First-principles data

Calculations on Ca2ZnGe in Fm-3m (at the lattice parameters of Ca2ZnSn) with PET-OMat-S (machine-learned potential) yield a polycrystalline longitudinal sound velocity of 4.111 km s⁻¹, a speed of sound (shear waves, polycrystal) of 2.598 km s⁻¹ and a Debye temperature derived from elastic moduli of 283.4 K.
Calculations on Ni3Fe in I4/mmm with r²SCAN yield a polycrystalline longitudinal sound velocity of 6.176 km s⁻¹, a speed of sound (shear waves, polycrystal) of 3.315 km s⁻¹ and a Debye temperature derived from elastic moduli of 497.9 K. When Ni3Fe (phase not stated) is measured, the Debye temperature is 400 K (calorimetric, approximate value, specific heat).
Calculations on NbS in I4_1md with GGA-PBEsol yield a polycrystalline longitudinal sound velocity of 7.049 km s⁻¹, a speed of sound (shear waves, polycrystal) of 3.917 km s⁻¹ and a Debye temperature derived from elastic moduli of 525.1 K.
Calculations on Fe2Pt3Pd7 in C2/m (at the lattice parameters of Fe2Pt3Ni7) with GGA-PBEsol yield a polycrystalline longitudinal sound velocity of 6.624 km s⁻¹, a speed of sound (shear waves, polycrystal) of 3.060 km s⁻¹ and a Debye temperature derived from elastic moduli of 450.3 K.